According to r2SCAN, FeTlO3 (R-3) has a reflectance at 589 nm of 40.30 %, a real refractive index (589 nm) of 3.035, a k at 589 nm of 2.013 and a real refractive index (193 nm) of 1.358.
According to HSE06, Ta3Sb4 (I4/mmm) (remark: doubtful: it includes the strain energy of another functional's geometry) has a formation energy of -0.1 eV/atom.
According to HSE06, CuInSi2O6 (R3) ((0001)-plane biaxial strain: +1%, cell clamped out of plane) has a conduction-band effective mass of 0.36 mₑ.
According to MS-B86bl, InNi5 (P-62m) has a net spin moment of 0.3 μ_B/atom.